Computed values

Formula, Symmetry, Theory, Remark, Maximum zone-center phonon frequency (no LO-TO splitting) [1/cm]
hexagonal K3P (potassium phosphide), P63/mmc, PET-OMAD-S (machine-learned potential), without LO-TO splitting, 167
monoclinic Pd6AgAu3Sn2 intermetallic, Cm, r2SCAN meta-GGA, without LO-TO splitting, 187